r²SCAN+rVV10 gives Pca2_1 HfO2:(La,Sc) with 3.12% La and 3.12% Sc on the cation sublattice and 1.56% charge-compensating V_O on the O sublattice (zero stress, single Hf30LaScO63 SQS, homogeneous polarization switching via Pbcm, O ions crossing the cation planes) (remark: not checked against measurements) an energy barrier for polarization reversal of 156.4 meV per formula unit, a relative energy of the reversed state (initial state = 0, dopants not redistributed) of -2.2 meV per formula unit and a Ps = ΔP/2 along the c axis of 66.3 μC/cm².
HSE06 on r²SCAN+rVV10 geometries predicts that polar orthorhombic (Pca21) HfO2 with Sr on 3.12% of the cation sites and compensating vacancies on 1.56% of the O sites ((001) film at -3% biaxial strain, one quasi-random Hf31SrO63 cell, uniform polarization reversal through the tetragonal structure) (remark: not checked against measurements) has an energy barrier for polarization reversal of 64.9 meV per formula unit.
r2SCAN meta-GGA gives wurtzite GaN doped with Sc (33.3% of all cation sites), with the dopants filling adjacent c-planes in sequence (lowest unconstrained ferroelectric switching pathway identified for 48 f.u., Ga32Sc16N48 supercell, zero external stress) (remark: not checked against measurements) an energy barrier for polarization reversal of 73.7 meV per formula unit.
r2SCAN meta-GGA predicts that wurtzite AlN co-doped with Zn (4.17% of cation sites) and V (2.08% of cation sites) (no applied stress, one quasirandom Al45Zn2VN48 supercell, lowest-energy route found for polarity inversion of 48 f.u., path unconstrained) (remark: not checked against measurements) has an energy barrier for polarization reversal of 87.0 meV per formula unit.
r2SCAN meta-GGA predicts that wurtzite GaN co-doped with Li (12.5% of cation sites) and Nb (12.5% of cation sites) (zero stress, single Ga36Li6Nb6N48 SQS, homogeneous polarization switching via the nonpolar h-BN-like phase) (remark: not checked against measurements) has an energy barrier for polarization reversal of 216.2 meV per formula unit, a relative energy of the reversed state (initial state = 0, dopants not redistributed) of -11.9 meV per formula unit and a Ps = ΔP/2 along the c axis of 116.0 μC/cm².
r²SCAN+rVV10 predicts that ZrO2:Y (Pca2₁, 6.25% cation-site substitution, 1.56% of O sites vacant for charge balance) ((111) film, equibiaxial strain +1%, one SQS realization (Zr30Y2O63), lowest unconstrained path found for polarization switching in 32 f.u.) (remark: not checked against measurements) has an energy barrier for polarization reversal of 21.9 meV per formula unit.
DFT (PBEsol) predicts that wurtzite Al0.75Sc0.25N with Y on 8.33% of the cation sites (stress-free, one quasi-random Al32Sc12Y4N48 cell, uniform polarization reversal through the layered hexagonal structure) (remark: not checked against measurements) has an energy barrier for polarization reversal of 88.5 meV per formula unit and a relative energy of the reversed state (initial state = 0, dopants not redistributed) of 12.7 meV per formula unit.
r2SCAN meta-GGA predicts that HfO2:Ca (Pca2₁, 3.12% cation-site substitution, 1.56% of O sites vacant for charge balance) ((111) film, equibiaxial strain -2%, one SQS realization (Hf31CaO63), lowest unconstrained path found for polarization switching in 32 f.u.) (remark: not checked against measurements) has an energy barrier for polarization reversal of 28.9 meV per formula unit.
DFT (PBEsol) predicts that polar orthorhombic (Pca21) HfO2 with Gd on 3.12% of the cation sites, Sc on 3.12% of the cation sites and compensating vacancies on 1.56% of the O sites (stress-free, one quasi-random Hf30GdScO63 cell, uniform polarization reversal with the polar and spacer layers swapping roles) (remark: not checked against measurements; another path to the same state is lower) has an energy barrier for polarization reversal of 95.6 meV per formula unit.
r2SCAN meta-GGA predicts that cation-codoped polar orthorhombic HfO2 containing Y (6.25% of cation sites) and Ta (6.25% of cation sites) (stress-free cell, one SQS of composition Hf28Y2Ta2O64, uniform +P to -P reversal, polar ↔ spacer layers) (remark: not checked against measurements; another path to the same state is lower) has an energy barrier for polarization reversal of 54.0 meV per formula unit.
HSE06 on r²SCAN+rVV10 geometries gives substoichiometric polar Pca2_1 Hf0.25Zr0.75O2 with uncompensated oxygen vacancies occupying 1.56% of the O sublattice (no applied stress, one quasirandom Zr24Hf8O63 supercell, lowest-energy route found for polarity inversion of 32 f.u., path unconstrained) (remark: not checked against measurements; a path that begins at a vacancy wasn't tried) an energy barrier for polarization reversal of 47.5 meV per formula unit.
r²SCAN+rVV10 gives wurtzite AlN with 33.3% In on the cation sublattice (film orientation (0001), biaxial strain +3%, one Al32In16N48 SQS, switching path: uniform, via layered hexagonal) (remark: not checked against measurements) an energy barrier for polarization reversal of 333.5 meV per formula unit, a relative energy of the reversed state (initial state = 0, dopants not redistributed) of -0.1 meV per formula unit and a Ps = ΔP/2 along the c axis of 112.5 μC/cm².